DFT results

AlGaTe2 [P4/mmm] was studied in DFT-LDA (remark: doubtful), where its excess enthalpy over a mechanical mixture of Fm$\bar{3}$m GaTe and Fm$\bar{3}$m AlTe equals -8.692 meV atom⁻¹.